DFT results

Sc2SnSb in Cmcm by r2SCAN → line resistivity at 8 nm linewidth and 300 K (square cross-section, r2SCAN) 44.9 μΩ-cm
Li2PtGa in F-43m by r2SCAN → line resistivity at 8 nm linewidth and 300 K (square cross-section, r2SCAN) 21.7 μΩ-cm
Ti6Ge5 in Ibam by r2SCAN → line resistivity at 8 nm linewidth and 300 K (square cross-section, r2SCAN) 97.6 μΩ-cm